Calculated properties

Calculations on the PdGa<sub>2</sub>Al<sub>2</sub>Ge (11-20) surface in R3m (4.3 Å thick film) with PBEsol yield an average distance from each atom to its closest neighbor of 2.531 Å, a height difference between the highest and lowest nuclei in the film of 3.434 Å and a minimum distance between any two atoms of 2.426 Å. Calculations on the Ti<sub>2</sub>CrN<sub>3</sub> (110) surface in I4/mmm (4.2 Å thick film) with PBE yield an average distance from each atom to its closest neighbor of 2.038 Å, a height difference between the highest and lowest nuclei in the film of 2.203 Å and a minimum distance between any two atoms of 2.026 Å. With PBEsol, we obtain for the BaCoFeAs<sub>2</sub> (100) surface in I-4m2 (7.7 Å thick film) (remark: doubtful) an average distance from each atom to its closest neighbor of 2.447 Å, a height difference between the highest and lowest nuclei in the film of 6.444 Å and a minimum distance between any two atoms of 2.188 Å. Calculations on the ordered In<sub>0.5</sub>Ga<sub>0.5</sub>As<sub>0.5</sub>Sb<sub>0.5</sub> (11-20) surface in R3m (8.8 Å thick film) with PBE yield an average distance from each atom to its closest neighbor of 2.605 Å, a height difference between the highest and lowest nuclei in the film of 7.763 Å and a minimum distance between any two atoms of 2.506 Å.